WTe2, sheet, -3% uniaxial strain along a shortest lattice vector | PBE | ionization potential: 4.6 eV
ZrSn2PtSe8, sheet, +0.75% biaxial strain in its plane | PBEsol | ionization potential: 5.8 eV
Bi3Tl2Pt4Br3, two-dimensional crystal | PBE (remark: doubtful) | ionization potential: 5.0 eV
GeBi2SeTe3, two-dimensional crystal | HSE06 (remark: doubtful) | ionization potential: 5.4 eV
BiSbTe3, two-dimensional crystal | HSE06@PBE | ionization potential: 5.4 eV
GeSb2STe3, two-dimensional crystal, in-plane uniaxial ε = +3%, ⊥ shortest lattice translation, other dimensions kept constant | r2SCAN (remark: doubtful) | ionization potential: 5.2 eV
stannous sulfide, two-dimensional crystal, keeping the SnSe lattice | LDA | ionization potential: 5.2 eV
PtSSe, sheet | PBEsol (remark: doubtful) | ionization potential: 6.3 eV